First-principles data

Crystal  System  Functional  Remark  0 K thermochemical threshold energy [eV]
gas-phase dissociative ionization e⁻ + Ti(MeCp)H3 → Ti(MeCp)H2 + H⁺ + 2 e⁻  -  ωB97M-V//ωB97X-D3(BJ)  not checked against measurements; unsure, as CCSD(T) disagrees  15.77
the gas-phase dissociative electron attachment e⁻ + Co(CO)2(NO)(SMe2) → Co(CO)2(SMe2) + NO⁻  -  ωB97M-V//ωB97X-D3(BJ)  not checked against measurements; spin-contaminated  1.58
gas-phase dissociative electron attachment e⁻ + Hf(NHtBu)(OMe)3 → Hf(OMe)3 + NHtBu⁻  -  r2SCAN-D4//ωB97X-D3(BJ)  not checked against measurements  3.43
gas-phase dissociative electron attachment e⁻ + Nb(iPr)Cl$_4$ → NbCl$_4$⁻ + iPr  -  PBE0-D3(BJ)//ωB97X-D3(BJ)  not checked against measurements  -1.20
gas-phase dissociative ionization e⁻ + TaF4(SMe) → TaF4 + SMe⁺ (rearranged) + 2 e⁻  -  PBE0-D3(BJ)//ωB97X-D3(BJ)  not checked against measurements  11.23
gas-phase dissociative ionization e⁻ + Pt(vtms)(CO)2 → Pt(vtms)(CO)⁺ + CO + 2 e⁻  vtms: vinyltrimethylsilane  PBE0-D3(BJ)//ωB97X-D3(BJ)  not checked against measurements  9.44
the gas-phase dissociative electron attachment e⁻ + Mo(vtms)(CO)5 → Mo(CO)5⁻ + SiMe3(vinyl)  vtms: vinyltrimethylsilane  r2SCAN-D4//ωB97X-D3(BJ)  not checked against measurements  -0.90
the gas-phase dissociative ionization e⁻ + NbPhF4 → NbF4⁺ + Ph + 2 e⁻  -  PBE0-D3(BJ)//ωB97X-D3(BJ)  not checked against measurements  10.93
the gas-phase ion-pair formation e⁻ + Mo(NtBu)(NMe2)2 → Mo(NtBu)(NMe2)⁻ + NMe2⁺ (rearranged) + e⁻  -  B2GP-PLYP-D3(BJ)//ωB97X-D3(BJ)  not checked against measurements; a ground state's spin is unsure; spin-contaminated  8.42
gas-phase dissociative electron attachment e⁻ + Zr(OMe)4(OMe2) → Zr(OMe)3(OMe2)⁻ (as loosely held pieces) + OCH3  -  r2SCAN-D4//ωB97X-D3(BJ)  not checked against measurements  4.67
reaction TeCl(NiPr$_2$)(g) + e⁻ → Te(NiPr$_2$)⁻(g) + Cl(g)  -  ωB97M-V//ωB97X-D3(BJ)  not checked against measurements  1.22
gas-phase dipolar dissociation e⁻ + Cr(CO)$_5$(PF$_3$) → Cr(CO)$_4$(PF$_3$)⁻ + CO⁺ + e⁻  -  B2GP-PLYP-D3(BJ)//ωB97X-D3(BJ)  not checked against measurements; spin-contaminated  13.79
dissociative electron attachment to gas-phase Cr(CO)$_5$(NH$_3$) producing Cr(CO)$_4$(NH$_3$)⁻ and CO  -  B2GP-PLYP-D3(BJ)//ωB97X-D3(BJ)  not checked against measurements  0.48
gas-phase dissociative electron attachment e⁻ + Ti(tBu)(OMe)3 → Ti(OMe)3 + tBu⁻  -  ωB97M-V//ωB97X-D3(BJ)  not checked against measurements  2.11
the gas-phase ion-pair formation e⁻ + ZrCl3(NiPr2) → ZrCl2(NiPr2)⁺ (rearranged) + Cl⁻ + e⁻  -  PBE0-D3(BJ)//ωB97X-D3(BJ)  not checked against measurements  7.77
the gas-phase dissociative ionization e⁻ + InMe2(SMe) → InMe2 + SMe⁺ (rearranged) + 2 e⁻  -  ωB97M-V//ωB97X-D3(BJ)  not checked against measurements  10.99
gas-phase dissociative ionization e⁻ + SeMe(tBu) → Se(tBu) + CH3⁺ + 2 e⁻  -  r2SCAN-D4//ωB97X-D3(BJ)  not checked against measurements  12.62
electron-induced cleavage of a free Ti(GeH$_3$)Cl$_3$ molecule into neutral TiCl$_3$, the GeH$_3$⁺ fragment ion and 2 outgoing electrons  -  CCSD(T)//ωB97X-D3(BJ)  not checked against measurements; some of this molecule's thresholds have a large triples correction  9.76
gas-phase dissociative ionization e⁻ + Y(OH)(OEt)2 → Y(OH)(OEt) + OEt⁺ (rearranged) + 2 e⁻  -  PBE0-D3(BJ)//ωB97X-D3(BJ)  not checked against measurements  10.88
the gas-phase ion-pair formation e⁻ + Me2S2 → SMe⁺ (rearranged) + SMe⁻ + e⁻  parent molecule: dimethyl disulfide  r2SCAN-D4//ωB97X-D3(BJ)  not checked against measurements  8.92
gas-phase dissociative ionization e⁻ + BCpMe2 → BMe2⁺ + Cp + 2 e⁻  -  r2SCAN-D4//ωB97X-D3(BJ)  not checked against measurements  9.48
hfac⁻ formation by DEA to gaseous Pt(OH)(1,1,1,5,5,5-hexafluoropentane-2,4-dionato), with Pt(OH) as the neutral co-fragment  hfac: hexafluoroacetylacetonato  r2SCAN-D4//ωB97X-D3(BJ)  not checked against measurements  -0.31
gas-phase ion-pair formation e⁻ + NbF4(NHtBu) → NbF4⁻ + NHtBu⁺ (rearranged) + e⁻  -  r2SCAN-D4//ωB97X-D3(BJ)  not checked against measurements  7.03
gas-phase dissociative ionization e⁻ + YCp2H → YCpH + Cp⁺ + 2 e⁻  -  r2SCAN-D4//ωB97X-D3(BJ)  not checked against measurements  12.63